Calculated properties

With HSE06, we obtain for Sr6Al2O in Fm-3m (remark: without LO-TO splitting) a highest phonon wavenumber at q = 0 (without LO–TO splitting) of 264 cm⁻¹. With BLYP+D3(BJ), we obtain for ordered InTe₀.₅Se₀.₅ in P6̄m2, No. 187 (remark: without LO-TO splitting) a highest phonon wavenumber at q = 0 (without LO–TO splitting) of 214 cm⁻¹. With SevenNet-0 (machine-learned potential), we obtain for GdAgOSe in P4/nmm (remark: without LO-TO splitting) a highest phonon wavenumber at q = 0 (without LO–TO splitting) of 442 cm⁻¹. With MACE-MPA-0 (machine-learned potential), we obtain for Al₄GaAsSb₄ in Cm, No. 8 (remark: without LO-TO splitting) a highest phonon wavenumber at q = 0 (without LO–TO splitting) of 305 cm⁻¹.